AlLiO$_{2}$ (P4$_{1}$2$_{1}$2, No. 92) by r²SCAN → bulk modulus B 101 GPa